| formula | space group | system | functional | remark | result |
|---|---|---|---|---|---|
| In-Ga-Zn oxide (amorphous, 4:2:3 metal atomic ratio) | - | O atom (bonded to 1 In and 2 Zn; 2.69 Å from the defect) at an O vacancy (charge +2; the missing O was bonded to 2 In and 2 Zn; nearest metals In at 2.2 Å, Zn at 2.3 Å, Zn at 2.4 Å, In at 2.5 Å and In at 3.4 Å) | HSE06 on r²SCAN geometries | such values missed their lab check; a learned potential made the glass | NQCC C_Q for ¹⁷O 3.65 MHz |
| methylated amorphous SiO2 as a model for SiOCH, with 2.8 Si–CH3 nm⁻² and 1.4 OH nm⁻² | - | reaction OH* + EtOH → OEt* + H2O (EtOH = ethanol), 1.45 nm² supercell | optB88-vdW//r²SCAN+rVV10 | not checked against measurements; one patch of a glass that a learned potential made; the slab may have a lower form | reaction energy with the products still adsorbed, referenced to the separated reactants -0.61 eV; ΔE_rxn (separated reactants → separated products) -0.26 eV; desorption energy of the gaseous by-product 0.35 eV |
| cyclo[C(CHCH)CHCHCHCH]* → cyclo[C(CHC)CHCHCHCH]* + H* on Mo(110) | - | - | RPBE//rev-vdW-DF2 | not checked against measurements | reaction energy with each species adsorbed separately -0.24 eV |
| bare Rh(111) | - | O atom (bonded to C; O-C 1.14 Å; one of 2 alike) of intact adsorbed dicobalt hexacarbonyl tert-butylacetylene, coverage 1.01 per nm² | PBEsol ΔSCF on r²SCAN+rVV10 geometries | its lab check passed, but had no case like this; at best metastable, as a reacted form is lower | O 1s binding energy (referenced to the Fermi level, calibrated to one measured line) 532.71 eV |
| HF2⁻-induced Si–O scission of SiF3-OSi(NH2)3 (SiON cluster model) in water | - | 1 M etchant, 3 more waters treated explicitly, associative channel | ωB97M-V/SMD//B3LYP-D4 | this method missed its lab check | Gibbs free energy of activation ΔG‡ at 25 °C for the greatest climb from the reactants or any previously reached minimum 58.2 kJ/mol; log10 of the per-bond transition state theory rate in s⁻¹ at 25 °C in 1 M etchant 2.6 |
| InGaZnO4 in a low-density amorphous state at 5.53 g/cm³ | - | Zn atom (neighbours O at 1.94, 1.99 and 2.02 Å; H at 1.65 Å; nearest metal Zn at 2.92 Å; 1.65 Å from the defect) at interstitial H (charge -1; as H on metal; nearest metals Zn at 1.7 Å, Zn at 1.7 Å, Ga at 3.3 Å, Zn at 3.5 Å and In at 3.7 Å) | LAK on r²SCAN geometries | such values missed their lab check; a learned potential made the glass; usually not the lowest form at this charge | ⁶⁷Zn quadrupolar coupling constant C_Q -10.8 MHz; quadrupolar asymmetry parameter ηQ 0.61 |
| Si(111), with one H on each top Si atom | - | etch step (*Si)GeH2F + HF(g) + H2O(g) → *SiH + GeH2F2(g) + H2O(g) (HF breaking the last Ge-Si back bond, with H2O as the proton's relay), 1.15 nm² cell | r²SCAN+rVV10 | not checked against measurements | pre-reaction coadsorption energy of the two molecules (negative values indicate binding) -1.00 eV; ΔE (separated reactants → separated products) -0.18 eV; energy of reaction from infinitely separated reactants to surface-bound products prior to desorption -0.65 eV; energy change on desorption of both gaseous product molecules 0.47 eV |
| clean (-111) surface of monoclinic HfO2 | - | one impact of a neutral 25 eV He atom, incident along the normal, aimed at a point 0.1 Å from the highest Hf atom, on a line that passes 1.69 Å from O at the top and 0.10 Å from Hf 0.9 Å below the top, slab at 0 K, depths below the host's highest atom, negative above it | r²SCAN molecular dynamics | one trajectory, not a mean | nearest-neighbor distance of the projectile at t = 0.4 fs 3.20 angstrom; nearest-neighbor distance of the projectile at t = 2.2 fs 2.67 angstrom; nearest-neighbor distance of the projectile at t = 4.1 fs 2.21 angstrom; nearest-neighbor distance of the projectile at t = 6 fs 1.67 angstrom; nearest-neighbor distance of the projectile at t = 8.9 fs 1.01 angstrom; nearest-neighbor distance of the projectile at t = 11.4 fs 1.59 angstrom |
| Σ65 (810)[001] symmetric tilt grain boundary in fcc Al | - | - | r2SCAN | - | radius of the largest empty sphere, measured to the nearest atom center 2.46 angstrom |
| Pca2₁ Hf0.5Zr0.5O2 with 6.25% Si on the cation sites | - | all stresses relaxed to zero, one SQS model Hf15Zr15Si2O64, homogeneous (not domain-wall) switching with polar and spacer layers swapped | r2SCAN | not checked against measurements; another path to the same state is lower | barrier height for polarization switching 27.8 meV per formula unit |
| free-standing α-PbO2-type (Pbcn) TiO2(110) slab with 6 cation layers | - | Miller indices referred to a 4.5 × 5.5 × 4.9 Å cell, clean surface | LDA on r²SCAN+rVV10 geometries | not checked against measurements; these methods wrongly put other TiO2 phases below rutile | relative energy E_rel (bulk P42/mnm rutile = 0) 189.2 meV per cation; bulk energy difference ΔE (parent crystal minus P42/mnm rutile) -28.2 meV per cation |
| IrSi | Pnma, orthorhombic | C bound to the Ir vacancy, C coordination: 3 Si + 1 Ir | r2SCAN | not checked against measurements | interstitial C–vacancy binding energy without zero-point correction (positive = attractive) 0.52 eV; Eb of interstitial C to the vacancy (with ZPE, Eb > 0 for attraction) 0.51 eV |
| gas-phase reaction W(NEtMe)6 + NH3 → W(NH2)(NEtMe)5 + HNEtMe | - | - | ωB97M(2)//PBE0-D3(BJ) | not checked against measurements | reaction enthalpy ΔHr at T = 298 K 4.7 kJ/mol |
| In-Ga-Zn oxide (amorphous, 1:4:1 metal atomic ratio) | - | O atom (bonded to 1 In and 2 Ga; 2.86 Å from the defect) at an O vacancy holding two H (charge 0; as two H on metals; the missing O was bonded to 1 In and 2 Ga; nearest metals Ga at 2.1 Å, Ga at 2.4 Å, In at 2.5 Å, Ga at 2.9 Å and Ga at 3.3 Å) | r2SCAN | not checked against measurements; a learned potential made the glass; with the core hole its sign may differ | O 1s binding energy shift without final-state effects, relative to the O average in the defect-free film -0.29 eV; initial-state chemical shift of the O 1s XPS binding energy from the same atom's defect-free value -0.06 eV |
| reaction Ru(CH2CHCHCH2)(PhEt)* → Ru(CH2CHCHCH)(PhEt)* + H* on Ru(10-11) | - | PhEt: ethylbenzene | optB88-vdW//rev-vdW-DF2 | this method puts whole depositions too far uphill | reaction energy with each species adsorbed separately -0.01 eV |
| monolayer WS2 on monolayer MoS2 at 0° twist with AbA BcB stacking | - | stacking read from the bottom up, capitals denote anions, lattice-matched by strain, electrostatically doped in a symmetric double-gate geometry, carrier temperature 300 K, ions clamped | rev-vdW-DF2 | not checked against measurements | fraction of free carriers localised on layer 1 from the bottom at a hole concentration of 3×10¹³ cm⁻² 0.41; fraction of free carriers localised on layer 2 from the bottom at a hole concentration of 3×10¹³ cm⁻² 0.59; fraction of free carriers localised on layer 1 from the bottom at a hole concentration of 1×10¹³ cm⁻² 0.40; fraction of free carriers localised on layer 2 from the bottom at a hole concentration of 1×10¹³ cm⁻² 0.60; fraction of free carriers localised on layer 1 from the bottom at a hole concentration of 0.3×10¹³ cm⁻² 0.39; fraction of free carriers localised on layer 2 from the bottom at a hole concentration of 0.3×10¹³ cm⁻² 0.61 |
| aqueous C2H10N2²⁺ | - | singlet, protonated at amine N ×2; ligand, in any protonation state: ethylenediamine | ωB97M-V/SMD//B3LYP-D4 with no outer waters | - | intrinsic atomic orbital (IAO) charge of the most negative donor atom -0.45 e; net atomic charge of the most positive H from IAO population analysis 0.400 e |
| the gas-phase dissociative ionization e⁻ + HN3 → N2H + N⁺ + 2 e⁻ | - | parent molecule: hydrazoic acid | B2GP-PLYP-D3(BJ)//ωB97X-D3(BJ) | this method's mean absolute error is over its lab check's limit | Eth (thermochemical, 0 K) 18.94 eV |
| β-Si3N4 | P63/m, hexagonal | As(N) defect, charge +1, spin 1/2, on the N site with 3 Si at a mean 1.73 Å, about C3h symmetry, nucleus: Si with 4 N at 1.72 to 1.74 Å, 3.98 Å from the atom with the most spin, mean of 6 alike | r²SCAN on HSE06 geometries | this charge is never the stable one; the isotropic part lacks core polarization | Si-29 contact hyperfine constant -0.79 MHz; ²⁹Si anisotropic HFCC A_aniso (A∥ = A_iso + 2A_aniso) -0.20 MHz |
| clean cobalt (0001) versus OH-terminated amorphous HfO2 (6.7 OH/nm²) | - | initial uptake of MoO2Cl2 with no inhibitor, p_precursor = 10 Pa | transition-state theory on optB88-vdW//r²SCAN+rVV10 (no better than guessing on published processes) | r2SCAN+rVV10 missed its lab check on sticking probabilities; first steps on ideal surfaces, not a film's selectivity; one patch of a glass that a learned potential made; the limits are for a further step that takes 1 s or no time; this approach missed its lab check on selectivity; uptake on Co(0001) may be too high | lower bound on the base-10 logarithm of the uptake rate on Co(0001) relative to HfO2 at 550 °C -1.4; upper end of the range of log10(rate on Co(0001) / rate on HfO2) for uptake at 550 °C 0.1 |
| β-Ga2O3 | - | Mg(Ga)-V(O) pair, charge 0, spin 1/2, on the O site with 3 Ga at a mean 1.91 Å and the Ga site with 6 O at a mean 2.00 Å, about C1 symmetry, nucleus: Ga with 5 O at 1.91 to 1.98 Å, 3.52 Å from the atom with the most spin | DD-PBE0 on HSE06 geometries | this charge is never the stable one | ⁶⁹Ga quadrupole coupling constant 30.9 MHz; Voronoi spin population of the atom 0.068 electrons |
| the gas-phase dissociative electron attachment e⁻ + SO2Cl → SO2 + Cl⁻ | - | - | r²SCAN-D4//ωB97X-D3(BJ) | not checked against measurements | Eth (thermochemical, 0 K) -2.69 eV |
| Cu(hfac)2 adsorbed on Al-terminated θ-CuAl2(001) precovered with 15.9 Al per nm² | - | 1.83 nm² cell, hfac: hexafluoroacetylacetonate | RPBE//rev-vdW-DF2 | the same calculation in rev-vdW-DF2 missed its lab check on clean surfaces; it may split as it lands; it binds differently on the clean surface | adsorption energy relative to that on the clean surface (positive = destabilized) 0.94 eV |
| glassy MgSiO3 | - | reaction Si-O + H2O → Si-OH + H-O of one molecule with one Si-O bond, attack at the Si of one SiO4 unit, 1.62 Å bond taken as typical, leaving O shared by 2 Si with a bridging angle of 122° | r²SCAN+rVV10 | a learned potential made the glass; other bonds change too | zero-point correction ΔE_ZPE for the intact molecule adjacent to the bond before reaction (vs. isolated molecule and pristine glass) 0.14 eV |
| SiMe3Cl adsorbed on bare α-MoO3(010) | - | molecular adsorption, coverage 0.77 nm⁻² | r²SCAN+rVV10 | at best metastable, as a reacted form is lower in r2SCAN+rVV10 | minimum non-bonding separation of adsorbate Cl from surface O 3.19 angstrom; largest change in d(Si–Cl) from the free to the adsorbed molecule 0.013 angstrom |
| In-Ga-Zn oxide (amorphous, 5:1:6 metal atomic ratio) | - | O atom (bonded to 4 Zn; 3.29 Å from the defect) at an O vacancy (charge 0; the missing O was bonded to 2 In and 2 Zn; nearest metals In at 1.4 Å, Zn at 2.2 Å, Zn at 2.6 Å, Zn at 2.6 Å and In at 2.7 Å) | r2SCAN | not checked against measurements; a learned potential made the glass; with the core hole its sign may differ | O 1s binding energy shift without final-state effects, relative to the O average in the defect-free film 0.33 eV; initial-state chemical shift of the O 1s XPS binding energy from the same atom's defect-free value 0.24 eV |
| Pca2₁ ZrO2 with 6.25% Ge on the cation sites | - | ε = 0% (biaxial), (111) film, Zr30Ge2O64 SQS supercell, uniform P reversal along the tetragonal-mediated path | r2SCAN | the same calculation in r2SCAN+rVV10 missed its lab check; real films switch at far lower fields | intrinsic coercive field for forward switching, from the steepest slope of the energy path 8.3 MV/cm; backward intrinsic coercive field (maximum-slope estimate from the switching path) 6.4 MV/cm |
| PbAu2P2 | Cmcm, orthorhombic | r²SCAN geometry, a < c < b setting | PBEsol + Boltzmann transport with a constant mean free path | the same calculation in r2SCAN missed its lab check | initial slope dρ_H/dB of the ordinary Hall resistivity for B ∥ a at 295 K (negative if electron-like) 2.36 ×10⁻¹⁰ m³/C; ordinary low-field Hall coefficient RH for B ∥ b at 295 K (negative for electrons) -0.185 ×10⁻¹⁰ m³/C; low-field ordinary Hall coefficient RH at 295 K for B ∥ c 1.66 ×10⁻¹⁰ m³/C; ordinary Hall coefficient R0 in the weak-field limit at 295 K, averaged over directions (negative for electron-like carriers) 1.28 ×10⁻¹⁰ m³/C |
| O3(ads) on freestanding ML-WSe2 | - | molecular adsorption, coverage 0.66 nm⁻² | r²SCAN+rVV10 | the gap nearly closes, so it's sensitive to the cell and method | E_def(surface) 0.00 eV; deformation energy of the adsorbate 0.02 eV; interaction energy between the deformed adsorbate and the deformed surface -0.36 eV; non-local dispersion part of the adsorption energy -0.14 eV; change in zero-point energy upon adsorption 0.02 eV; highest harmonic vibrational frequency of the adsorbate 1133 cm-1 |
| amorphous In-Zn oxide (In:Zn = 1:3) | - | O atom (neighbours Zn at 1.98 Å (which has 3 O), Zn at 1.99 Å (5 O), Zn at 2.00 Å (5 O), Zn at 2.01 Å (4 O); 2.72 Å from the defect) at an O vacancy holding two H (charge +1; as two H on metals; the missing O was bonded to 1 In and 3 Zn; nearest metals Zn at 1.9 Å, Zn at 2.1 Å, Zn at 2.2 Å, In at 2.4 Å and Zn at 3.0 Å) | LAK on r²SCAN geometries | a learned potential made the glass; the structure isn't a minimum in HSE06; this form is never the stable one in HSE06 | ¹⁷O a_iso -13.0 MHz; principal ¹⁷O HFCC (smallest in magnitude) -1.7 MHz; ¹⁷O HFC tensor principal value of intermediate magnitude -1.9 MHz; ¹⁷O hyperfine principal value (largest in magnitude) -35.4 MHz |
| reaction RhCp(CO)2(g) + 2 Al(CH3)3(g) → RhAl(s) + AlCp(g) + 2/3 CH2CHCCH(g) + 2 CO(g) + H2(g) + 10/3 CH4(g) | - | - | ωB97M-V with measured sublimation enthalpies and rev-vdW-DF2's formation energy of the solid | this method missed its lab check | heat of reaction at 298 K (ΔH) -0.35 eV |
| 4H-SiC | P63mc | Mg on Si's site, 4H polytype, charge -1, spin 1/2, on the quasi-cubic site of Si, about Cs symmetry, nucleus: Si with 4 C at 1.86 to 1.89 Å, 1.86 Å from the atom with the most spin | HSE06 | the isotropic part lacks core polarization | eigenvalue of A(²⁹Si) closest to zero 26.1 MHz; ²⁹Si principal hyperfine coupling constant (intermediate in magnitude) 26.3 MHz; ²⁹Si principal hyperfine coupling constant of largest magnitude 27.4 MHz |